Calculations on NbPd2Al (space group P4/mmm) with HSE yield a formation enthalpy of -0.73 eV atom⁻¹. Calculations on CoCuPd₄W₂ (space group P4/mmm) with GGA-PBEsol yield a formation enthalpy of 0.24 eV atom⁻¹. With GAM, we obtain for SrPd3B (space group Imma) a formation enthalpy of -0.24 eV atom⁻¹. With MACE-MPA-0 (machine-learned potential), we obtain for Au₄MgScZn₂ (space group R3̄m) (ordered R3̄m structure with 50% unlike-atom pairs) a formation enthalpy of -0.49 eV atom⁻¹. With MACE-MPA-0 (machine-learned potential), we obtain for Ba₂O₆PbZr (space group P4/mmm) a formation enthalpy of -2.60 eV atom⁻¹. Calculations on AuInNi₈Sn₂ (space group P3m1) with HSE yield a formation enthalpy of -0.04 eV atom⁻¹. With GGA-PBEsol, we obtain for UTi2 (space group Fd-3m) a formation enthalpy of 0.34 eV atom⁻¹. Calculations on CdPbS₄Tl₂ (space group I4̄2m) with TM yield a formation enthalpy of -0.37 eV atom⁻¹. With MS-PBEl, we obtain for Ir₂Ta₃Zr₃ (space group Pmm2) (remark: doubtful: it includes the strain energy of another functional's geometry) a formation enthalpy of -0.44 eV atom⁻¹. With r²SCAN, we obtain for AsLaO₃ (space group R3m) a formation enthalpy of -2.53 eV atom⁻¹. With BLYP, we obtain for NiO₃Pt₃S₅Sr (space group Cm) (remark: doubtful: it includes the strain energy of another functional's geometry) a formation enthalpy of -0.66 eV atom⁻¹. With r2SCAN+rVV10, we obtain for B₂InP₃ (space group P6₃/m) a formation enthalpy of 0.12 eV atom⁻¹.